{"compound": "nitrogen vacancy near the Si3N4/Si(001) interface", "system": "0.1 Å into the Si from interface 1, at a site bonded to 3 Si", "method": "HSE06", "remark": "one site in one model; this method missed its lab check", "0/-1 CTL referenced to the VBM of amorphous Si3N4 [eV]": 2.31, "E_CBM(a-Si3N4) − ε(0/-1) [eV]": 2.13}
{"compound": "O vacancy near the interface of SiO2 on Si3N4", "system": "0.2 Å into the amorphous Si3N4 from interface 1", "method": "r²SCAN", "remark": "one site in one model; the glass itself may hold the carrier; the carrier is trapped on other atoms nearby; the same calculation in HSE06 missed its lab check", "0/-1 CTL referenced to the VBM of amorphous Si3N4 [eV]": 2.70}
{"compound": "vacant N site near the boundary between non-crystalline Al2O3 and non-crystalline Si3N4", "system": "0.2 Å into the amorphous Si3N4 from interface 2, at a site bonded to 2 Al + 2 Si", "method": "TASK", "remark": "one site in one model; a metastable level in HSE06; the defect moves or rebonds away from this site; includes a wider rearrangement of the stack; not converged with the cell's size; the same calculation in HSE06 missed its lab check", "+3/+2 CTL referenced to the VBM of amorphous Si3N4 [eV]": 2.43}